Task: estimate the DFT-PBEsol result for the (11-20) surface of ZrTiNbN3 [P3m1] (4.6 Å film).
Answer: density of states within about 0.2 eV of the Fermi level 0.617 states/eV per atom

Q: What does DFT-r2SCAN give for TaW2Mo [Cmm2, #35]?
A: The density of states within about 0.2 eV of the Fermi level is 0.362 states/eV per atom and the mean Fermi velocity is 7.625 10⁵ m/s.

Q: What does DFT-PBEsol give for the (001) Ta2TiC3 surface [Immm, #71] (slab thickness = 4.7 Å)?
A: The density of states within about 0.2 eV of the Fermi level is 0.698 states/eV per atom.

Q: What does DFT-PBEsol give for the (11-20) MoRu surface [P-6m2, #187] (slab thickness = 8.2 Å)?
A: The density of states within about 0.2 eV of the Fermi level is 1.023 states/eV per atom.

Q: What does DFT-r2SCAN give for the (10-10) surface of PtAu [R-3m] (5.7 Å film)?
A: The density of states within about 0.2 eV of the Fermi level is 0.948 states/eV per atom.

Task: estimate the AM05 result for the (0001) omega-Zr surface [P6/mmm, #191] (slab thickness = 8.3 Å).
Answer: density of states within about 0.2 eV of the Fermi level 1.458 states/eV per atom

Q: What does BLYP give for the (10-10) surface of MoN [P63/mmc] (12.3 Å film)?
A: The density of states within about 0.2 eV of the Fermi level is 0.547 states/eV per atom.

Q: What does DFT-PBE give for the (11-20) Ga2SbBi surface [R3m, #160] (slab thickness = 6.7 Å) (remark: doubtful)?
A: The density of states within about 0.2 eV of the Fermi level is 0.091 states/eV per atom.

Task: estimate the vdW-DF2 result for a sheet of VSn2PtS8 [P2] (2 layers) (remark: doubtful: the cells may differ in a second way, such as a distortion that only some of them made, so their differences needn't come from the stated change).
Answer: density of states within about 0.2 eV of the Fermi level 0.174 states/eV per atom

Task: estimate the vdW-DF-C09 result for the (110) Mn2PdNi surface [P4/mmm, #123] (slab thickness = 8.1 Å).
Answer: density of states within about 0.2 eV of the Fermi level 0.552 states/eV per atom, spin polarisation near the Fermi level -22.17 % and largest spin moment on one atom 3.923 μB

Task: estimate the DFT-PBEsol result for the (100) FeB-type HfSi surface (slab thickness = 13.7 Å).
Answer: density of states within about 0.2 eV of the Fermi level 0.473 states/eV per atom

Task: estimate the DFT-PBEsol result for L21 MnFe2Si.
Answer: density of states within about 0.2 eV of the Fermi level 0.980 states/eV per atom, mean Fermi velocity 1.345 10⁵ m/s, spin polarisation near the Fermi level 97.36 % and largest spin moment on one atom 2.308 μB

Q: What does PBE+D3(BJ) give for TaMoSe2S2 [Cm, #8]?
A: The density of states within about 0.2 eV of the Fermi level is 0.503 states/eV per atom.

Q: What does WC give for Cu3Sn [P63/mmc, #194]?
A: The density of states within about 0.2 eV of the Fermi level is 0.267 states/eV per atom.

Q: What does WC give for the (001) ε-FeSi-type NiSi surface (slab thickness = 11.2 Å)?
A: The density of states within about 0.2 eV of the Fermi level is 0.347 states/eV per atom.

Q: What does DFT-PBE give for the (100) Si3CGe2 surface [Imm2, #44] (slab thickness = 5.5 Å)?
A: The density of states within about 0.2 eV of the Fermi level is 0.401 states/eV per atom.

Task: estimate the PBE+D3(BJ) result for a two-dimensional (2D) nanosheet of VS2 [P-3m1, #164] (layer count 2).
Answer: density of states within about 0.2 eV of the Fermi level 0.697 states/eV per atom

Q: What does DFT (LDA) give for the (0001) rhombohedral Bi surface [R-3m, #166] (slab thickness = 7.7 Å) (remark: doubtful: the k-mesh, or the interpolation on it, may be too coarse)?
A: The density of states within about 0.2 eV of the Fermi level is 0.125 states/eV per atom.

Q: What does revPBE give for the (100) AgAuSn surface [I4mm, #107] (slab thickness = 9.2 Å) (remark: doubtful)?
A: The density of states within about 0.2 eV of the Fermi level is 0.334 states/eV per atom.

Q: What does DFT-PBEsol give for the (100) CeRh2P2 surface [P4/nmm, #129] (slab thickness = 6.2 Å)?
A: The density of states within about 0.2 eV of the Fermi level is 1.421 states/eV per atom.

Task: estimate the DFT-r2SCAN result for ZrSi2 [Cmcm, #63].
Answer: density of states within about 0.2 eV of the Fermi level 0.215 states/eV per atom

Q: What does DFT-r2SCAN give for a (110)-oriented film of Ta (~14 Å thick, outermost Ta replaced by Ti)?
A: The density of states within about 0.2 eV of the Fermi level is 1.194 states/eV per atom, the spin polarisation near the Fermi level is 15.64 % and the largest spin moment on one atom is 1.104 μB.

Task: estimate the DFT-PBE result for a (100) film of NbMo5 (about 8 Å thick ({111} on the underlying cubic axes), with W for the outermost Mo).
Answer: density of states within about 0.2 eV of the Fermi level 0.840 states/eV per atom

Task: estimate the DFT-PBEsol result for the (110) CoNiCu surface [I4mm, #107] (slab thickness = 8.8 Å).
Answer: density of states within about 0.2 eV of the Fermi level 1.075 states/eV per atom, spin polarisation near the Fermi level -67.11 % and largest spin moment on one atom 1.907 μB